Calculated properties

Formula & Symmetry & Method & Heat of formation [eV/atom] \\
\hline
Ac2Ni2I & R-3m & DFT-PBE & -0.70 \\
Pd4SiP & P4/mmm & DFT-PBEsol & -0.57 \\
H4F5NO2 & P1 & optB86b-vdW & -1.26 \\
ZrOSCl6 & P-1 & r²SCAN+rVV10 & -1.52 \\
Bi2NbSbO8 & C2 & r²SCAN+rVV10 & -1.92 \\
BiTlSF2 & P3m1 & r²SCAN+rVV10 & -1.60 \\
Pt4Pd3IrP & Cmcm & DFT-PBEsol & -0.18 \\
LiAsO3 & Pnma & DFT-r2SCAN & -1.56 \\
NH4GeH2Cl & P-1 & r²SCAN+rVV10 & -0.41 \\
Mg2AlB6 & P6/mmm & DFT-r2SCAN & -0.18 \\
MoRaO4 & I41/amd & DFT-r2SCAN & -2.67 \\
CaSiB & Immm & DFT-r2SCAN & -0.41 \\